DFT results

According to transition-state theory on ωB97M-V//r²SCAN+rVV10, the reaction Mo(CO)6 → Mo(CO)5* + CO at a full inhibitor layer of 2,2,6,6-tetramethyl-3,5-heptanedione (enol) (bound by Hthd + OH* → C11H19O2* + H2O; 1.4 per nm²), less one molecule per cell, on a-SiO2 slab with 4.1 surface OH per nm² (A = 1.45 nm², P = 10 Pa) (remark: not checked against measurements; one patch of a glass that a learned potential made; the slab has a lower form; with estimated vibrations) has an Arrhenius desorption energy E_des of the gaseous product, T = 250 °C of 0.19 eV and a 250 °C desorption rate constant of the gaseous product, as log10(k/s⁻¹) of 11.6.